## 2H-WSe2 (P63/mmc), interstitial Fe, in the growth that favours it most, with chemical potentials relative to the elements of 0 eV for Fe
r2SCAN+rVV10 with HSE06 band edges results
remark: a lower state may be missing; not checked against measurements
formation energy with Fermi level at valence band top (charge +2): 1.77 eV
formation energy with Fermi level at valence band top (charge +1): 1.74 eV
formation energy with Fermi level at valence band top (charge 0): 2.77 eV
formation energy with Fermi level at valence band top (charge -1): 4.13 eV
formation energy with Fermi level in mid gap: 2.49 eV

## orthorhombic PZO, Na_Zr center, in the growth that favours it most, with chemical potentials relative to the elements of -2.26 eV for Na and -9.04 eV for Zr
r2SCAN with HSE06 band edges results
remark: not checked against measurements
formation energy with Fermi level at valence band top (charge -3): 5.47 eV
formation energy with Fermi level in mid gap: -0.31 eV

## cubic perovskite STO, As_O center, in the growth that favours it most, with chemical potentials relative to the elements of -0.14 eV for As and -4.27 eV for O
r2SCAN with HSE06 band edges results
remark: an unsure finite-size correction; not checked against measurements
formation energy with Fermi level at valence band top (charge +5): -6.94 eV

## zinc-blende InP (F-43m), S on P's site, in the growth that favours it most, with chemical potentials relative to the elements of -1.41 eV for S and -0.71 eV for P
r2SCAN+rVV10 with HSE06 band edges results
remark: not checked against measurements
formation energy with Fermi level at valence band top (charge +1): -0.77 eV
formation energy with Fermi level in mid gap: -0.06 eV

## GeSi3 (P-4m2), Ti on Si's site, an ordered alloy, on the 2g site with 2 Si + 2 Ge neighbours at a mean 2.38 Å, in the growth that favours it most, with chemical potentials relative to the elements of -1.66 eV for Ti and 0 eV for Si
r2SCAN with HSE06 band edges results
remark: not checked against measurements
formation energy with Fermi level at valence band top (charge +2): 3.82 eV
formation energy with Fermi level at valence band top (charge +1): 3.80 eV
formation energy with Fermi level at valence band top (charge 0): 3.44 eV
formation energy with Fermi level at valence band top (charge -1): 4.42 eV
formation energy with Fermi level in mid gap: 3.44 eV

## alpha-aluminium fluoride (R-3c, #167), B_i center, in the growth that favours it most, with chemical potentials relative to the elements of 0 eV for B
r2SCAN with HSE06 band edges results
remark: a lower state may be missing; not checked against measurements
formation energy with Fermi level at valence band top (charge +1): -0.65 eV
formation energy with Fermi level at valence band top (charge 0): 5.56 eV
formation energy with Fermi level at valence band top (charge -1): 13.73 eV
formation energy with Fermi level at valence band top (charge -2): 24.82 eV
formation energy with Fermi level in mid gap: 4.61 eV

## beta-silicon nitride, Mn_i center, in the growth that favours it most, with chemical potentials relative to the elements of -0.26 eV for Mn
r2SCAN with HSE06 band edges results
remark: a lower state may be missing; not checked against measurements
formation energy with Fermi level at valence band top (charge +2): -2.03 eV
formation energy with Fermi level at valence band top (charge +1): 0.76 eV
formation energy with Fermi level at valence band top (charge 0): 5.04 eV
formation energy with Fermi level at valence band top (charge -1): 10.53 eV
formation energy with Fermi level at valence band top (charge -2): 15.20 eV
formation energy with Fermi level at valence band top (charge -3): 20.64 eV

## ScAl7N8 (Cm), interstitial As, an ordered alloy, in the growth that favours it most, with chemical potentials relative to the elements of 0 eV for As
r2SCAN with HSE06 band edges results
remark: a lower state may be missing; not converged with the cell's size; not checked against measurements
formation energy with Fermi level at valence band top (charge -2): 16.16 eV

## rutile titanium dioxide (P4_2/mnm, #136), Mn_i center, in the growth that favours it most, with chemical potentials relative to the elements of -0.65 eV for Mn
r2SCAN with HSE06 band edges results
remark: a lower state may be missing; not checked against measurements
formation energy with Fermi level at valence band top (charge +6): -10.20 eV
formation energy with Fermi level at valence band top (charge +5): -9.58 eV
formation energy with Fermi level at valence band top (charge +4): -9.62 eV
formation energy with Fermi level at valence band top (charge +3): -7.29 eV
formation energy with Fermi level at valence band top (charge +2): -4.59 eV
formation energy with Fermi level at valence band top (charge +1): -1.43 eV

## bixbyite In2O3 (Ia-3), interstitial Ta, in the growth that favours it most, with chemical potentials relative to the elements of -3.48 eV for Ta
r2SCAN with HSE06 band edges results
remark: a lower state may be missing; an unsure finite-size correction; not checked against measurements
formation energy with Fermi level at valence band top (charge +5): -7.03 eV
formation energy with Fermi level in mid gap: -0.52 eV

## cristobalite-like germanium diselenide (I-42d, #122), Mg_Ge center, in the growth that favours it most, with chemical potentials relative to the elements of -3.02 eV for Mg and -0.9 eV for Ge
r2SCAN+rVV10 with HSE06 band edges + a polaron self-interaction correction results
remark: not checked against measurements
formation energy with Fermi level at valence band top (charge -1): 2.82 eV

## alpha-gallium(III) oxide, Cu_Ga center, in the growth that favours it most, with chemical potentials relative to the elements of -0.47 eV for Cu and -3.53 eV for Ga
r2SCAN with HSE06 band edges results
remark: not checked against measurements
formation energy with Fermi level at valence band top (charge +2): -0.73 eV
formation energy with Fermi level at valence band top (charge +1): -0.06 eV
formation energy with Fermi level at valence band top (charge 0): 0.90 eV
formation energy with Fermi level at valence band top (charge -1): 3.67 eV
formation energy with Fermi level at valence band top (charge -2): 8.15 eV
formation energy with Fermi level in mid gap: 0.90 eV

## monoclinic hafnia (P2_1/c, #14), Ag_i center, in the growth that favours it most, with chemical potentials relative to the elements of 0 eV for Ag
r2SCAN with HSE06 band edges results
remark: a lower state may be missing; an unsure finite-size correction; not checked against measurements
formation energy with Fermi level at valence band top (charge +3): -1.17 eV

## wurtzite cadmium selenide (P6_3mc, #186), La_Cd center, in the growth that favours it most, with chemical potentials relative to the elements of -3.69 eV for La and 0 eV for Cd
r2SCAN+rVV10 with HSE06 band edges + a hydrogenic model with r2SCAN's band mass results
remark: not checked against measurements
formation energy with Fermi level at valence band top (charge 0): 1.41 eV

## tellurantimony (antimony(III) telluride), F_Te center, on the 3a site with 6 Sb neighbours at a mean 3.16 Å, in the growth that favours it most, with chemical potentials relative to the elements of -3.35 eV for F and -0.22 eV for Te
r2SCAN+rVV10 with HSE06 band edges results
remark: an unsure finite-size correction; not checked against measurements
formation energy with Fermi level at valence band top (charge +1): 1.03 eV
formation energy with Fermi level at valence band top (charge -1): 1.51 eV
formation energy with Fermi level in mid gap: 1.24 eV

## cubic aluminum arsenide, B_Al center, in the growth that favours it most, with chemical potentials relative to the elements of -0.24 eV for B and -1.25 eV for Al
r2SCAN with HSE06 band edges results
remark: not checked against measurements
formation energy with Fermi level at valence band top (charge 0): 1.27 eV
formation energy with Fermi level at valence band top (charge -1): 3.79 eV
formation energy with Fermi level in mid gap: 1.27 eV

## HfZrO4 (P21), interstitial C, an ordered alloy, in the growth that favours it most, with chemical potentials relative to the elements of 0 eV for C
r2SCAN with HSE06 band edges results
remark: a lower state may be missing; not checked against measurements
formation energy with Fermi level at valence band top (charge +3): -2.69 eV
formation energy with Fermi level at valence band top (charge +2): -0.45 eV
formation energy with Fermi level at valence band top (charge +1): 2.73 eV
formation energy with Fermi level at valence band top (charge 0): 5.99 eV
formation energy with Fermi level at valence band top (charge -1): 9.38 eV
formation energy with Fermi level at valence band top (charge -2): 13.22 eV

## zinc-blende gallium arsenide (F-43m, #216), Sn_Ga center, in the growth that favours it most, with chemical potentials relative to the elements of -0.14 eV for Sn and -0.9 eV for Ga
r2SCAN with HSE06 band edges results
remark: not checked against measurements
formation energy with Fermi level at valence band top (charge +1): -0.40 eV
formation energy with Fermi level at valence band top (charge -1): 3.09 eV
formation energy with Fermi level in mid gap: 0.27 eV

## ZnInGaO4 (indium gallium zinc oxide) (R3m, #160), Mn_Ga center, in the growth that favours it most, with chemical potentials relative to the elements of -2.6 eV for Mn and -2.5 eV for Ga
r2SCAN with HSE06 band edges results
remark: not checked against measurements
formation energy with Fermi level at valence band top (charge +2): -1.45 eV
formation energy with Fermi level at valence band top (charge +1): -1.05 eV
formation energy with Fermi level at valence band top (charge 0): -0.02 eV
formation energy with Fermi level in mid gap: -0.02 eV

## 3C-SiC (F-43m), Cr on C's site, in the growth that favours it most, with chemical potentials relative to the elements of -0.15 eV for Cr and -0.27 eV for C
r2SCAN with HSE06 band edges results
remark: an unsure finite-size correction; not checked against measurements
formation energy with Fermi level at valence band top (charge +3): 3.43 eV

## rutile SnO2 (P42/mnm), Hf on Sn's site, in the growth that favours it most, with chemical potentials relative to the elements of -5.8 eV for Hf and 0 eV for Sn
r2SCAN with HSE06 band edges results
remark: not checked against measurements
formation energy with Fermi level at valence band top (charge 0): 0.33 eV
formation energy with Fermi level in mid gap: 0.33 eV

## YAl3N4 (Cm), Mo on Al's site, an ordered alloy, on the 2a site with 4 N neighbours at a mean 1.95 Å, in the growth that favours it most, with chemical potentials relative to the elements of 0 eV for Mo and -1.93 eV for Al
r2SCAN with HSE06 band edges results
remark: the host itself is unstable; the chemical potentials are unsure; not checked against measurements
formation energy with Fermi level at valence band top (charge +2): -3.09 eV
formation energy with Fermi level at valence band top (charge +1): -0.95 eV
formation energy with Fermi level at valence band top (charge 0): 2.07 eV
formation energy with Fermi level at valence band top (charge -1): 5.56 eV
formation energy with Fermi level at valence band top (charge -2): 9.76 eV
formation energy with Fermi level in mid gap: 0.62 eV

## 2H-MoS2 (P63/mmc), interstitial Ar, in the growth that favours it most, with chemical potentials relative to the elements of 0 eV for Ar
r2SCAN+rVV10 with HSE06 band edges results
remark: a lower state may be missing; not converged with the cell's size; not checked against measurements
formation energy with Fermi level at valence band top (charge 0): 3.85 eV
formation energy with Fermi level in mid gap: 3.85 eV

## zinc-blende cadmium sulphide (F-43m, #216), Ge_Cd center, in the growth that favours it most, with chemical potentials relative to the elements of 0 eV for Ge and -0.99 eV for Cd
r2SCAN with HSE06 band edges results
remark: not checked against measurements
formation energy with Fermi level at valence band top (charge +2): -1.84 eV
formation energy with Fermi level at valence band top (charge 0): 1.04 eV

## C40 molybdenum disilicide, As_Si center, in the growth that favours it most, with chemical potentials relative to the elements of -0.02 eV for As and -0.28 eV for Si
r2SCAN with HSE06 band edges + a hydrogenic model with r2SCAN's band mass results
remark: an unsure finite-size correction; not checked against measurements
formation energy with Fermi level at valence band top (charge 0): 1.63 eV

## zinc-blende Ge0.5Si0.5, Mg_Si center, in the growth that favours it most, with chemical potentials relative to the elements of -0.53 eV for Mg and 0 eV for Si
r2SCAN with HSE06 band edges results
remark: not checked against measurements
formation energy with Fermi level at valence band top (charge 0): 2.52 eV
formation energy with Fermi level at valence band top (charge -1): 2.87 eV
formation energy with Fermi level at valence band top (charge -2): 3.43 eV
formation energy with Fermi level in mid gap: 2.32 eV

## tetragonal PbTiO3 (P4mm), Si on O's site, on the 1b site with 1 Ti neighbours at a mean 1.76 Å, in the growth that favours it most, with chemical potentials relative to the elements of -3.77 eV for Si and -2.69 eV for O
r2SCAN with HSE06 band edges results
remark: not checked against measurements
formation energy with Fermi level at valence band top (charge +4): -0.28 eV
formation energy with Fermi level at valence band top (charge +3): 1.82 eV
formation energy with Fermi level at valence band top (charge 0): 9.05 eV
formation energy with Fermi level at valence band top (charge -1): 11.21 eV
formation energy with Fermi level at valence band top (charge -2): 13.33 eV

## tetragonal BaTiO3 (P4mm), Cl on O's site, on the 1b site with 2 Ti neighbours at a mean 2.05 Å, in the growth that favours it most, with chemical potentials relative to the elements of -3.58 eV for Cl and -4.87 eV for O
r2SCAN with HSE06 band edges results
remark: the perfect host is probably unstable at 0 K; not checked against measurements
formation energy with Fermi level at valence band top (charge +1): -1.02 eV
formation energy with Fermi level in mid gap: 0.63 eV

## wurtzite gallium nitride (P6_3mc, #186), As_i center, in the growth that favours it most, with chemical potentials relative to the elements of -0.63 eV for As
r2SCAN with HSE06 band edges results
remark: a lower state may be missing; not checked against measurements
formation energy with Fermi level at valence band top (charge +2): 5.85 eV
formation energy with Fermi level at valence band top (charge +1): 6.96 eV
formation energy with Fermi level at valence band top (charge 0): 8.81 eV
formation energy with Fermi level at valence band top (charge -1): 11.60 eV
formation energy with Fermi level in mid gap: 8.56 eV

## hexagonal boron nitride, boron-site erbium, for atomic reservoirs at Δμ(Er) = 0 eV and Δμ(B) = 0 eV, zero being the pure element
r2SCAN+rVV10 with HSE06 band edges results
remark: not converged with the cell's size; the guest's 4f shell is frozen; not checked against measurements
formation energy with Fermi level at valence band top (charge 0): 3.26 eV
formation energy with Fermi level at valence band top (charge -1): 8.35 eV
formation energy with Fermi level at valence band top (charge -2): 14.32 eV
formation energy with Fermi level in mid gap: 3.26 eV

## B-Ta2O5 (C2/c), P on O's site, on the 8f site with 2 Ta neighbours at a mean 1.92 Å, with the pure elements as reservoirs
HSE06 hybrid DFT results
remark: not checked against measurements
formation energy with Fermi level at valence band top (charge +5): -10.64 eV

## ordered In0.75Al0.25As (P-43m, #215), Ta_i center, an ordered alloy, with the pure elements as reservoirs
HSE06 hybrid DFT results
remark: a lower state may be missing; an unsure finite-size correction; a hybrid suits this metal reservoir poorly; not checked against measurements
formation energy with Fermi level at valence band top (charge +5): 1.45 eV